Calculated properties

We ran transition-state theory on rev-vdW-DF2//r²SCAN+rVV10 on the reaction SiH3Cl(g) → SiH2Cl* + H* (dissociative adsorption) at the two atoms of one dimer (bare Ge and bare Ge) on otherwise H-covered Si(001)-2×1 (2.36 nm² cell) (remark: r2SCAN+rVV10 missed its lab check on barriers) and found that its log10 of the surface reaction rate constant in s⁻¹, starting from the adsorbed state, at 800 °C is 10.1. We ran transition-state theory on rev-vdW-DF2//r²SCAN+rVV10 on the reaction H* + H* → H2(g) (recombinative desorption) at the two atoms of one dimer (Si-H and Si-H) on otherwise clean Si(001)-2×1, calculated in a cell of four dimers (1.18 nm² slab cell) (remark: r2SCAN+rVV10 missed its lab check on barriers) and found that its log10(k/s⁻¹) at 400 °C is -3.3, its log10(k/s⁻¹) at 600 °C is 0.5, its log10(k/s⁻¹) at 800 °C is 3.0 and its log10(k/s⁻¹) at 1000 °C is 4.6. When the etch step (*O)2HfF2 + HF(g) + H2O(g) → (*O)HfF3 + *OH + H2O(g) (HF breaking the Hf-O back bond, with H2O as the proton's relay; once the site has reacted with 1 HF; Hf in place of the reacting Si atom; the site also has a dative bond to *OH) on OH-terminated SiO₂(101) (α-cristobalite, single silanols, 4.9 OH nm⁻²) (periodic slab with a lateral area of 1.63 nm²) is calculated with transition-state theory on rev-vdW-DF2//r²SCAN+rVV10 (remark: r2SCAN+rVV10 missed its lab check on barriers; a lower path may exist; the products lie above the transition state; the saddle may be that of another motion), the log10 of the rate constant of crossing the barrier in s⁻¹ (from an intermediate, 25 °C) is 3.3, the log10 of the rate constant of crossing the barrier in s⁻¹ (from an intermediate, 250 °C) is 7.7 and the log10 of the rate constant of crossing the barrier in s⁻¹ (from an intermediate, 600 °C) is 10.0.